crystal	space group	system	functional	remark	result
ordered In0.6Ga0.4P	C2	-	DFT-PBEsol	doubtful	mean electronic relative permittivity 11.23; long-wavelength refractive index (mean over directions) 3.351
Hf2Co3Si4	P21/c	(001) facet, 4.8 Å thick	DFT (r2SCAN)	-	calculated band gap 0.00 eV
tilasite (CaMgAsO4F)	-	Sb_As defect, 1 of 4 replaced	DFT (LDA)	doubtful: it includes the strain energy of another functional's geometry	substitution energy 1.15 eV
Ge7C	Pm	Ga_Ge defect (site 3 of 7), 1 of 28 replaced	hybrid DFT (HSE06)	-	substitution energy 0.01 eV
Mn3Ge	P63/mmc	(10-11) facet, 9.0 Å thick	DFT-PBEsol	doubtful	surface energy 2.46 J/m²
ScHfP2	I41/amd	-	DFT (LDA)	-	density of states within about 0.2 eV of the Fermi level 0.341 states/eV per atom
In2GeSiO7	Cm	Sc_In defect, 1 of 6 replaced	WC	-	calculated widest gap near the Fermi level 2.680 eV; calculated gap between filled and empty levels 2.680 eV
ordered Hg0.4Zn0.6Se0.2S0.4Te0.4	Cm	-	DFT (r2SCAN)	doubtful	hole mass (harmonic mean over directions) 0.480 m_e